Simulation summary

Q: What does DFT-LDA give for polar o-ZrO2 with 18.8% of the cations replaced by Lu and 4.69% of the O sites left vacant as compensation (0 GPa, Zr26Lu6O61 quasirandom supercell, single configuration) (remark: not checked against measurements; the polar phase is strongly distorted)?
A: The Hill bulk modulus is 209 GPa and the Hill shear modulus is 86 GPa.

Task: estimate the harmonic transition-state theory on optB88-vdW//rev-vdW-DF2 result for the reaction Rh(acac)3* → Rh(CH3C(O)CHC(CH2)O)(acac)2* + H* on Rh(111) precovered with 5.1 O per nm² (1.57 nm² cell, acac: acetylacetonate) (remark: the same calculation in rev-vdW-DF2 missed its lab check on clean surfaces' barriers; any barrier to entering the layer is left out; may be too fast, as any rise to the separated fragments isn't counted).
Answer: log10 of the reaction probability per collision from the gas (300 °C, if the layer doesn't block it) 0.0

Task: estimate the BEEF-vdW on rescaled rev-vdW-DF2 geometries result for silver replacing one aluminum atom in the outermost layer of the (110) surface of CoAl terminated by aluminum and cobalt (remark: the same calculation in rev-vdW-DF2 missed its lab check on pure metals).
Answer: substitution energy (Ag taken from solid Ag, Al returned to solid Al) 1.89 eV and segregation energy (from the like site 4.1 Å deep, negative if this site is favored) -1.15 eV

Task: estimate the PBEsol ΔSCF on r2SCAN+rVV10 geometries result for an O atom (bonded to H and C; donating an H bond to N) of intact adsorbed EtCOOH on clean TiN(100) (θ = 0.86 nm⁻²) (remark: not checked against measurements; at best metastable, as a reacted form is lower; the hole is probably overscreened in this small cell).
Answer: core-level O 1s binding-energy shift (relative to O bonded to H and C in gaseous EtCOOH, after adding the adsorbate-free surface's work function) -3.44 eV

Q: What does PBE0-D3(BJ)//ωB97X-D3(BJ) give for gaseous Si(O)MeCl (name: chloro(methyl)oxosilicon) (remark: not checked against measurements)?
A: The vertical ionization energy is 10.49 eV, the adiabatic ionization energy is 9.96 eV, the adiabatic electron affinity is 1.12 eV and the anion vertical detachment energy is 2.25 eV.

Task: estimate the r²SCAN result for CeO2 (Fm-3m) (fluorite-type structure, in tension along [111], other stresses relaxed).
Answer: stiffness of the softest long-wavelength acoustic wave (at 12.5% tensile strain) 18.6 GPa

Task: estimate the transition-state theory on optB88-vdW//r2SCAN+rVV10 result for bis(tert-butylimido)bis(dimethylamido)molybdenum adsorbed on a full inhibitor layer of bis(dimethylamino)dimethylsilane (bound by SiMe2(NMe2)2 → SiC6H17N2* + ½ H2; 2.0 per nm²), less one molecule per cell, on bare molybdenum(110) (in-plane cell area 1.54 nm², pressure of the gas 10 Pa) (remark: not checked against measurements; the inhibitors move aside, over an unknown barrier; with estimated vibrations).
Answer: log10 of the equilibrium fractional coverage by the intact molecule, ignoring reactions (250 °C) -4.0

Q: What does B2GP-PLYP-D3(BJ)//ωB97X-D3(BJ) give for gaseous SeCl(OEt) (name: chloro(ethoxo)selenium) (remark: not checked against measurements)?
A: The vertical ionization energy is 8.83 eV, the adiabatic ionization energy is 8.49 eV, the vertical electron affinity is 0.07 eV, the adiabatic electron affinity is 1.70 eV and the anion vertical detachment energy is 3.42 eV.

Task: estimate the r²SCAN result for O-deficient site (V_O) with added H close to the a-Al2O3/a-In3GaZn2O8 interface (d_int = 1.3 Å (in a-In3GaZn2O8, from interface #1)) (remark: one site in one model; shallow levels aren't counted; the passivant doesn't stay bonded at the defect; includes a wider rearrangement of the stack).
Answer: stable charge across the gap of amorphous In3GaZn2O8 3 e

Q: What does PW6B95-D3(BJ)//ωB97X-D3(BJ) give for the gas-phase reaction C6H5NH2 + Si(O)(OSiH3)2 → Si(OH)(OSiH3)2(NHC6H5) (second reactant: a molecular model of a silanone, which is an Si=O; surface modeled: silica) (remark: not checked against measurements)?
A: The activation enthalpy at 298 K (from separated reactants, singlet path) is -86.8 kJ/mol.

Q: What does transition-state theory with Eckart tunneling on PBE0-D3(BJ)//ωB97X-D3(BJ) give for the gas-phase protolysis NiCp2 + CH3OH → Ni(CH3O)Cp + CpH (remark: the same calculation in ωB97M-V missed its lab check on rates)?
A: The log10 of the rate constant in cm³ molecule⁻¹ s⁻¹ (100 °C, high-pressure limit) is -25.7, the log10 of the rate constant in cm³ molecule⁻¹ s⁻¹ (200 °C, high-pressure limit) is -23.1, the log10 of the rate constant in cm³ molecule⁻¹ s⁻¹ (300 °C, high-pressure limit) is -21.4 and the log10 of the rate constant in cm³ molecule⁻¹ s⁻¹ (400 °C, high-pressure limit) is -20.2.

Task: estimate the a mean-field microkinetic model on rev-vdW-DF2 (worse than guessing on published processes) result for thermal ALD of CuAl2 on Al-terminated θ-CuAl2(001) from Cu(hfac)2, then AlH(CH3)2 (doses: 10 Pa for 2 s then 100 Pa for 10 s, with 5 s purges, hfac: hexafluoroacetylacetonate) (remark: this model missed its lab check; the precursor already loosens a ligand as it lands; the model has no sink for the precursor's carbon, so any that stays limits growth; saturation is unsure, as dense layers rebuild the surface; by-products leave only because the model's crowding weakens their binding; the cycles deposit an excess of the co-reactant's metal, with solid C favoured; the co-reactant alone keeps depositing its own metal).
Answer: net Al growth per cycle (200 °C) 160 atoms/nm² and net Cu growth per cycle (200 °C) 0.00 atoms/nm²

Task: estimate the B3LYP-D4/C-PCM with no outer waters result for aqueous [SbF5]²⁻ (distorted square pyramidal, singlet).
Answer: zero-point energy 17.8 kJ/mol and coordination number of Sb 5

Task: estimate the r²SCAN result for interfacial Mo at coincident Ru(0001)/TaN(0001) (WC type, Ta-terminated) (solute at its lowest-energy site, one per 1.01 nm², with TaN strained 2.2% and 2.2% to fit a 16:13 surface-cell match at 13.9° rotation) (remark: an idealized interface, with no sites tried inside the TaN).
Answer: shortest Mo-Ru distance from the solute 2.61 Å, Bader charge of the Mo solute 0.86 e and Voronoi volume of the Mo solute 13.8 Å³

Task: estimate the GGA-PBEsol result for symmetric [1-210] tilt GB on the (30-32) plane in hcp Os (remark: the same calculation in r2SCAN missed its lab check).
Answer: grain boundary energy 2.168 J/m²

Task: estimate the LAK on r2SCAN geometries result for the 3C polytype of SiC (F-43m) in which nitrogen substitutes for 0.926% of the carbon atoms (4.5×10²⁰ dopants per cm³) (periodic charge-neutral doping, pristine r2SCAN lattice constants, SOC not included) (remark: not checked against measurements).
Answer: Fermi level above the conduction band edge (undoped host with as many electrons in rigid bands) 0.295 eV and density of states at the Fermi level (undoped host with as many electrons in rigid bands) 2.4e+21 per eV per cm³

Q: What does HSE06 ΔSCF give for a Hf atom (bonded to 6 O at 2.02 to 2.32 Å and 1 Hf at 3.73 Å; 2.1 Å from the defect's centre; 1.4 Å into the monoclinic HfO2 from the interface) at an O vacancy (charge 0; 1.8 Å into the monoclinic HfO2 from the interface) in a stack of monoclinic HfO2(001) on amorphous SiO2 (remark: atoms' shifts narrowly missed their lab check; one small model of the interface; the frozen core made Hf's shifts 21% too large in test molecules)?
A: The core-level Hf 4f binding-energy shift (relative to the same atom without the defect) is -0.63 eV.

Task: estimate the LAK on r2SCAN geometries result for R3m InGaZnO4 with Sb substituted for 6.25% of the Ga atoms (7.7×10²⁰ cm⁻³) (host crystal with unmixed Ga and Zn layers at its undoped r2SCAN lattice constants, regularly spaced neutral dopants, without spin-orbit effects) (remark: not checked against measurements).
Answer: shift of the valence band edge on doping (aligned at the host's cores) -0.001 eV, spectral weight kept by the valence band edge 98 % and share of the valence band edge on Sb 0.1 %

Q: What does r2SCAN+rVV10 give for a freestanding (011)-oriented HfO2 thin film 6 cation layers thick, cut from the ferroelectric orthorhombic Pca2_1 phase (polarization along the c axis, (1×2) surface cell, 1 O²⁻ added to the positive side and 1 removed from the negative side per 74 Å²) (remark: not checked against measurements; the k-mesh can miss a band edge)?
A: The electron affinity (from the bulk band edge, polarization's positive face) is 1.29 eV and the electron affinity (from the bulk band edge, polarization's negative face) is 1.95 eV.

Task: estimate the optB88-vdW//r2SCAN+rVV10 result for the reaction WF6 → WF5* + F* at a full inhibitor layer of acetic acid (bound by AcOH + OH* → C2H3O2* + H2O; 3.4 per nm²) on amorphous SiO2 with 4.1 OH/nm² (surface cell area 1.45 nm²) (remark: not checked against measurements; one patch of a glass that a learned potential made; the slab has a lower form).
Answer: transition-state energy (relative to the separated reactants) 0.67 eV, activation barrier (from the adsorbed state) 1.18 eV and shift of the transition-state energy by the inhibitor (inhibited less uninhibited surface, each at its best site) 0.28 eV

Q: What does PBEsol on rescaled r2SCAN geometries give for a free-standing 0.9 nm thick (010) film of PtSi (Pnma) (5 atomic layers, 300 K, current along [001]) (remark: not checked against measurements)?
A: The ballistic conductance per width (Fermi level shifted by -0.2 eV) is 3.38 G₀/nm, the ballistic conductance per width (Fermi level shifted by -0.1 eV) is 3.13 G₀/nm, the ballistic conductance per width (Fermi level shifted by +0.1 eV) is 3.17 G₀/nm and the ballistic conductance per width (Fermi level shifted by +0.2 eV) is 3.94 G₀/nm.

Task: estimate the harmonic transition-state theory on RPBE//rev-vdW-DF2 result for the loss of one Br atom from adsorbed WBr3 to the W(110) surface, leaving WBr2* and Br* (remark: no saddle, as the path falls straight to the products; a reactant or product has no intact minimum; further bonds break past the saddle).
Answer: log10 of the backward rate constant in s⁻¹ (300 °C, per site at unit coverages) 0.0

Task: estimate the r²SCAN result for a Cl_Co center in CoSi2 (Fm-3m) (remark: not checked against measurements).
Answer: formation energy relative to that of Cl's most stable site (extreme Co-rich limit, where a native defect costs no energy) 0.21 eV, formation energy relative to that of Cl's most stable site (extreme Si-rich limit, where a native defect costs no energy) 0.00 eV and formation energy relative to that of Cl's most stable site (chemical potentials midway between their two extremes) 0.00 eV

Q: What does a collision-limit estimate on ωB97M-V//PBE0-D3(BJ) give for the gas-phase reaction GaCl2(OAc) → GaCl2 + OAc (remark: not checked against measurements)?
A: The log10 of an upper bound on the high-pressure rate constant in s⁻¹ (200 °C) is -30.1, the log10 of an upper bound on the high-pressure rate constant in s⁻¹ (300 °C) is -21.5 and the log10 of an upper bound on the high-pressure rate constant in s⁻¹ (400 °C) is -15.4.